Calculated properties

TaC [Fm-3m], random substitution of carbon by nitrogen, 12% of C sites, equivalent to 5.8 per 100 total lattice sites, no thermal vibrations, isotropic average / PBEsol + Kubo-Greenwood (remark: not checked against measurements) / residual (zero-temperature) resistivity 12.5 μΩ-cm / residual resistivity per unit defect concentration 2.2 μΩ cm per % of sites
α-quartz SiO2 [P3221], interstitial F, charge 0, spin 1/2, about C1 symmetry, nucleus: O with 2 Si at 1.60 to 1.62 Å, 2.57 Å from the atom with the most spin / PBEsol on HSE06 geometries / a_iso(¹⁷O) -9.81 MHz / electron–nuclear dipolar coupling constant T for ¹⁷O (A∥ = A_iso + 2T) -9.54 MHz / oxygen-17 quadrupole coupling constant (QCC) -4.82 MHz / net spin within the atom's Voronoi cell 0.056 electrons
bare (111)-oriented aluminum surface, C atom (bonded to 2 C and N) of intact adsorbed aniline, areal coverage of 0.91 per square nanometer / RPBE ΔSCF on r2SCAN+rVV10 geometries (remark: not checked against measurements) / core-level C 1s binding-energy shift (relative to C bonded to N and 2 C in gaseous aniline, after adding the adsorbate-free surface's work function) -1.25 eV
Hf(OiPr)4 adsorbed on TiN(111), with a full layer of O in the places of the next N, coverage 0.68 per nm², reacted: split into HfC9H21O3 (on O) and C3H7O (on Ti), 1 Hf-O bond opened / r2SCAN+rVV10 (remark: not checked against measurements; an idealized termination; counts from the monomer, though the vapour can be largely dimers; other products may be lower) / ΔE_ads, reactive, from the gas phase (exothermic < 0) -2.95 eV
antipolar orthorhombic (Pbca) ZrO2 doped with 3.12 cat.% Ca, charge-compensated by oxygen vacancies on 1.56% of the O sites, Zr31CaO63 SQS supercell, one configuration, matched to the polar phase's (111) plane at +1% biaxial strain, own lowest-energy orientation / HSE06 on r2SCAN+rVV10 geometries (remark: not checked against measurements) / computed electronic band gap (counting any defect levels) 5.2 eV
gaseous ZrH2Cl2, name: dichlorodihydridozirconium / ωB97M-V//ωB97X-D3(BJ) / hydrogen 1s content of the orbital vacated by vertical electron removal 61 % / zirconium 4d content of the orbital vacated by vertical electron removal 29 % / chlorine 3p content of the orbital vacated by vertical electron removal 6 % / √⟨r²⟩ of the orbital emptied upon vertical ionization 1.7 Å
bare Mo(110), ordered monolayer of the carboxylic acid C7H6O2 (R-COOH → RCOO* + ½ H2, R = phenyl), 4.09 molecules per nm², 2 per cell / rev-vdW-DF2 (remark: not checked against measurements; a carboxylate has bent over, and binds through its carbon too) / energy change per molecule on reaction of the gas with the uncoated surface (negative if energy is released) -2.58 eV / monolayer formation energy per unit area from the uncoated surface and the gas (negative if favourable) -10.5 eV/nm²
diamond cubic Si [Fd-3m], interstitial Fe next to interstitial H, net spin 2 μB at charge +1 and 3 μB at charge 0, in a metastable form at charge +1 / DD-r2SCAN (remark: such values missed their lab check) / reorganization energy in charge state +1, from the optimized geometry of charge state 0 0.08 eV / SHR in charge state +1, from the geometry of charge state 0 3.4 / effective harmonic phonon energy of the q = +1 potential energy curve in the +1/0 configuration coordinate diagram 23 meV / reorganization energy in charge state 0, from the optimized geometry of charge state +1 0.08 eV / SHR in charge state 0, from the geometry of charge state +1 3.5 / effective harmonic phonon energy of the q = 0 potential energy curve in the +1/0 configuration coordinate diagram 24 meV
[InCl4(H2O)2]⁻ in aqueous solution, distorted octahedral structure, 2S + 1 = 1 / B3LYP-D4/C-PCM with no outer waters / highest harmonic frequency 3814 cm-1
gaseous SnCl3(OCH2CF3), name: trichloro(2,2,2-trifluoroethoxo)tin / ωB97X-D3(BJ) / distance from the Sn centre to the nearest ligand Cl atom 2.272 Å / longest center-to-ligand Sn–Cl distance 2.282 Å / Sn–O distance 1.940 Å / narrowest Cl–Sn–Cl angle 108 deg / maximum Cl-Sn-Cl angle 112 deg / Cl-Sn-O bond angle (min.) 105 deg
homogeneous gas reaction SiH4 + SiH2 → Si2H6 (bond insertion) / CCSD(T)//ωB97X-D3(BJ) / ΔrH(298 K) -223.0 kJ mol⁻¹
Cu(100) with 5.9 Cl/nm² on the terrace, etch step *CuCl + *Cl → CuCl2(g) (the Cu is an adatom, and takes Cl from the terrace), periodic surface cell, 1.01 nm² in area / r2SCAN+rVV10 (remark: not checked against measurements) / surface reaction energy before product desorption -0.26 eV
a-Ga2O3, Ga atom (neighbours O at 1.85, 1.86 and 1.87 Å; H at 1.93 Å; nearest metal Ga at 2.71 Å; 1.65 Å from the defect) at an O vacancy holding one H (charge 0; as H on metal; the missing O was bonded to 3 Ga; nearest metals Ga at 1.6 Å, Ga at 1.8 Å, Ga at 2.0 Å, Ga at 3.2 Å and Ga at 3.4 Å) / HSE06 on r2SCAN geometries (remark: a learned potential made the glass; this form is never the stable one in HSE06) / s-orbital spin population in the atom's PAW sphere 0.063 electrons / spin-up minus spin-down p occupancy of the atom's PAW sphere 0.064 electrons / net spin of d character in the atom's projector augmented-wave sphere 0.011 electrons
low-density non-crystalline InGaZnO4 (mass density 5.53 g/cm³), O atom (of those within 4 Å) whose 1s level changes most at interstitial H (charge -1) / LAK on r2SCAN geometries (remark: such values missed their lab check; a learned potential made the glass; some sites include a lasting rearrangement of the glass; most sites probably have a lower form) / mean magnitude of the ¹⁷O quadrupolar coupling constant C_Q over 31 sites 3.36 MHz / ¹⁷O C_Q magnitude (min of 31 sites) 0.52 MHz / unsigned ¹⁷O QCC (C_Q), max. over 31 sites 5.61 MHz / 1σ scatter of absolute ¹⁷O C_Q values over 31 sites 1.24 MHz / average magnitude of C_Q = e²qQ/h for ¹⁷O over the 3 sites with a bonding environment of 1 Ga and 2 Zn 4.40 MHz / average magnitude of C_Q = e²qQ/h for ¹⁷O over the 4 sites with a bonding environment of 2 In and 1 Ga 4.56 MHz
anatase TiO2, Y substitutional on Ti, charge +1, spin 1, about D2d symmetry, nucleus: O with 2 Ti at 2.13 to 2.14 Å and 1 Y at 2.33 Å, with the most spin, mean of 2 alike / hybrid DFT (HSE06) (remark: a lower, rearranged state exists) / site-projected net spin of p character (PAW sphere) 0.709 electrons
gaseous NbF3, partial pressure 10 Pa in 100 Pa of N2 / unimolecular rate theory on ωB97M-V//PBE0-D3(BJ) (remark: this method missed its lab check on main-group rates; a ground state's spin is unsure) / log10 of the upper-bound overall first-order rate of one-step unimolecular decomposition in s⁻¹ at 100 °C -62.7 / log10 of the upper-bound overall first-order rate of one-step unimolecular decomposition in s⁻¹ at 200 °C -46.7 / log10 of the upper-bound overall first-order rate of one-step unimolecular decomposition in s⁻¹ at 300 °C -36.3 / log10 of the upper-bound overall first-order rate of one-step unimolecular decomposition in s⁻¹ at 400 °C -29.0
Ru [P63/mmc], N in an interstitial site at an edge ⟨a⟩ dislocation on the prismatic plane, b = 1/3⟨11-20⟩, ξ ∥ [0001], gliding on (1-100), periodic images of the defect 8.5 Å apart along the line / DFT (PBEsol) (remark: the same calculation in r2SCAN missed its lab check in other metals) / defect–dislocation interaction energy, with attraction counted as positive 2.04 eV
Sr-doped m-HfO2 (P21/c), 3.12 cat% Sr, with 1.56% compensating O vacancies, Hf31SrO63 SQS supercell, one configuration, matched to the polar phase's (001) plane at -2% biaxial strain, own lowest-energy orientation / r2SCAN+rVV10 (remark: not checked against measurements) / energy relative to the polar orthorhombic Pca2_1 film -21.3 meV per formula unit
clean NiAl(110), O atom (in C5O5W; bonded to C; one of 4 alike) of reacted W(CO)6 (split into C5O5W (on Al and Ni) and CO (on Ni)), areal coverage of 1.08 per square nanometer / r2SCAN+rVV10 (remark: other products may be lower) / d(O–C) 1.15 Å / z − z(top heavy atom of the adsorbate-free surface) 3.1 Å
the aqueous cleavage of the Si-O bond of Si(OH)2-O in the ring Si(OH)2O(SiH2O) (a cluster model of strained SiO2) by H3PO4, 3 further explicit waters, etchant at 1 mol/L, associative path / ωB97M-V/C-PCM//B3LYP-D4 (remark: this method missed its lab check) / Gibbs free energy of the reactant complex relative to the separated reactants at 25 °C 12.6 kJ mol⁻¹ / ΔG‡(TS1) vs. separated reactants (Si–O formation, 25 °C) 16.6 kJ mol⁻¹ / ΔG(INT1, adduct) at 25 °C relative to separated reactants -12.1 kJ mol⁻¹ / relative Gibbs energy of the adduct INT2 (25 °C, separated reactants as zero) 14.6 kJ mol⁻¹ / G_rel of TS3 (breaking Si···O bond, 2 H transfers, zero at separated reactants, 25 °C) 17.5 kJ mol⁻¹ / G_rel of the product complex (25 °C, reference: infinitely separated reactants) -89.3 kJ mol⁻¹
gas-phase electron-impact dissociative ionization GeH2(AsH3) + e⁻ → H⁺ + GeH(AsH3) + 2e⁻ / PBE0-D3(BJ)//ωB97X-D3(BJ) (remark: not checked against measurements) / thermochemical reaction threshold ΔE(0 K) 16.46 eV
clean Si-Co-Si trilayer-terminated CoSi2(111) with adsorbed CF2, coverage 0.91 per nm², reacted: split into CF (on Co and Si) and F (on Si), 1 C-F bond opened / rev-vdW-DF2 (remark: not checked against measurements; other products may be lower) / ΔE_ads, reactive, from the gas phase (exothermic < 0) -3.26 eV
aniline adsorbed on bare bixbyite Y2O3(111), molecularly adsorbed at 0.52 per nm² / r2SCAN+rVV10 / adsorption energy, defined as E(adsorbate/surface) − E(surface) − E(free adsorbate) -1.80 eV
IrAl [Pm-3m], interstitial H / DFT (PBEsol) (remark: not checked against measurements) / relative formation energy of H (most stable site = 0) under extreme Ir-rich conditions, at which a native defect forms at no energy cost 0.86 eV / relative formation energy of H (most stable site = 0) under extreme Al-rich conditions, at which a native defect forms at no energy cost 0.80 eV / relative formation energy of H (most stable site = 0) at chemical potentials midway between the two limits 0.78 eV
ZB GaAs, vacancy–vacancy complex (V_As–V_Ga), charge -1, spin 1/2, about Cs symmetry, nucleus: As with 4 Ga at 2.44 to 2.49 Å, 2.47 Å from the atom with the most spin, mean of 2 alike / PBEsol on HSE06 geometries (remark: this charge is never the stable one; the isotropic part lacks core polarization; in a test radical the isotropic part was over 25% off the all-electron value) / ⁷⁵As isotropic hfcc 25.1 MHz / ⁷⁵As dipolar hyperfine coupling A_dip (A∥ = A_iso + 2A_dip) 11.5 MHz
N_O in amorphous In-Ga oxide (In:Ga = 3:1), parent site O, CN = 3: Ga 1.82 Å, In 2.23 Å, In 2.24 Å, Fermi level: CBM, references: ½N2, ½O2 / hybrid DFT (HSE06) (remark: a learned potential made the glass; not checked against measurements, and a related check on crystals missed; a single hole may be bound too weakly; one site in one model) / E^f (q = 0) 4.47 eV
gaseous ReF2, name: rhenium difluoride / ωB97X-D3(BJ) / vibrational wavenumber in the harmonic approximation (mode 1 out of 4, lowest first) 121 cm-1 / vibrational wavenumber in the harmonic approximation (mode 2 out of 4, lowest first) 121 cm-1 / vibrational wavenumber in the harmonic approximation (mode 3 out of 4, lowest first) 620 cm-1 / vibrational wavenumber in the harmonic approximation (mode 4 out of 4, lowest first) 635 cm-1
neutral S atom interacting with a neutral Br atom in vacuum, lowest-energy spin-unrestricted solution found / scalar-relativistic r2SCAN / excess of α over β electrons at an interatomic distance of 1.8 Å 1 / excess of α over β electrons at an interatomic distance of 2 Å 1
CHCHCH(a) → CHCHC(a) + H(a) on HfN(100)-Hf/N / harmonic transition-state theory on r2SCAN+rVV10//rev-vdW-DF2 (remark: the same calculation in rev-vdW-DF2 missed its lab check on barriers; the program warned about an electronic state; a much lower path may exist) / log10 of the rate constant of the forward reaction in s⁻¹ at 200 °C -3.9 / log10 of the rate constant of the forward reaction in s⁻¹ at 300 °C -1.0 / log10 of the rate constant of the forward reaction in s⁻¹ at 400 °C 1.1 / lg(k_rev/s⁻¹) at 300 °C, site-normalised, unit coverages 3.4
180°-twisted (antiparallel) PtS2 bilayer whose stacking slides from AbC AcB to AbC BaC, anion sites in capitals, lowest plane first, at a biaxial strain of -2% / r2SCAN+rVV10 (remark: not checked against measurements) / lattice constant set equal to that of the correspondingly strained monolayer 3.457 Å / change in electrostatic potential difference across the slab (vacuum above minus vacuum below) -176.0 mV / switchable P_2D (half the absolute change in vertical dipole per area) 0.779 pC/m / interlayer E_bind 19.38 meV/Å^2 / interlayer sliding barrier 19.35 meV per unit cell / areal sliding energy barrier 1.870 meV/Å^2
yttrium interstitial in methylated silica glass (SiCOH) with two methyls per three silicon atoms, q = +1 e, Fermi level in mid-gap, arithmetic mean over the global-minimum sites of the cells / r2SCAN+rVV10 on r2SCAN geometries (remark: not checked against measurements; the glass is a bond-switching model) / heat of solution relative to bulk Y -0.87 eV / E_sol (ref. free Y atom) -5.20 eV
amorphous In-Ga-Zn-O (In:Ga:Zn = 2:1:3), O atom (bonded to 2 Ga and 2 Zn; to 1 Ga and 2 Zn without the defect; 3.84 Å from the defect) at interstitial H (charge +1; as a hydroxyl; nearest metals Zn at 2.3 Å, Zn at 2.4 Å, Ga at 2.5 Å, In at 2.9 Å and In at 2.9 Å) / HSE06 on r2SCAN geometries (remark: such values missed their lab check; a learned potential made the glass) / oxygen-17 quadrupolar coupling C_Q 3.44 MHz